DFT results

According to RPBE, B at the Σ11 (113)[11̄0] symmetric tilt grain boundary in bcc W (A = 1.00 nm² per solute) (remark: the same calculation in r2SCAN missed its lab check) has a segregation energy from interstitial solution in bulk tungsten to the energetically most favourable site (negative if bound) of -4.12 eV.